ordered TiTa₀.₅Nb₀.₅ in P4/mmm was studied in r2SCAN, where its hyperbolic bandwidth equals 0.00 eV and its average interband dielectric loss factor ε″ over the 800–2500 nm band equals 47.
Within r2SCAN+rVV10, Al(NO₃)(SeO₄)·7H₂O in P-1 is found to have an average Bader volume of N of 5.4 Å³, an average Bader volume of H of 1.6 Å³, an average Bader volume of Al of 3.1 Å³, an average Bader volume of Se of 8.7 Å³ and an average Bader volume of O of 16.7 Å³.
Within r2SCAN, intermetallic Sc₄AgIn in C2/m is found to have an electric field gradient Vzz at Ag of -7.23 ×10²¹ V/m², an EFG asymmetry parameter η at the Ag site of 0.62, an electric field gradient Vzz at In of 6.65 ×10²¹ V/m², an EFG asymmetry parameter η at the In site of 0.30, an In NQCC (absolute value) of 124 MHz and an In NQR frequency ν_NQR (highest line) of 20.5 MHz.
Within r2SCAN, Hf2GaC in R3m is found to have a volume-normalized absorption cross section of a small nanosphere in water (400–700 nm) of 16 μm²/μm³ and a volume-normalized absorption cross section of a small nanosphere in water (700–1350 nm) of 6.7 μm²/μm³.
intermetallic Fe₂CoRh in P4/mmm was studied in r2SCAN, where its unscreened plasma energy of the conduction electrons equals 6.19 eV, its lowest principal unscreened plasma frequency equals 5.90 eV, its solar absorptance at zero transmittance equals 40 %, its VLT (10 nm film) equals 20 %, its hyperbolic bandwidth equals 0.00 eV and its average interband dielectric loss factor ε″ over the 800–2500 nm band equals 18.
Within r2SCAN, intermetallic Sr₂Mg₃Pd₂ in C2/m is found to have an average Bader volume of Sr of 22.2 Å³, an average Bader volume of Mg of 14.1 Å³ and an average Bader volume of Pd of 45.0 Å³.
Within r2SCAN, Ba₂Pd₄SbAs₃ in P-4m2 is found to have a 5p orbital population per Ba atom (occupied states) of 6.0, a Ba 5p-band center vs. EF (occupied states) of -13.30 eV, a 4d orbital population per Pd atom (occupied states) of 9.3, a Pd 4d-band center vs. EF (occupied states) of -3.13 eV, a 5s orbital population per Sb atom (occupied states) of 1.7 and a Sb 5s-band center vs. EF (occupied states) of -9.44 eV.
intermetallic Sc₄RhPt₃ in P4/mmm was studied in r2SCAN, where its wavelength of the dip in R(λ) equals 420 nm and its reflectance at the dip equals 22 %.